Computed values

Q: What does DFT (r2SCAN) give for He in an interstitial position (He(i)) in zirconium nitride (space group Fm-3m) (most favorable position, He surrounded by 4 N and 4 Zr atoms)?
A: The shortest He-N distance is 2.06 Å, the shortest He-Zr distance is 2.10 Å and the distance of He from the nearest ideal N site is 1.99 Å.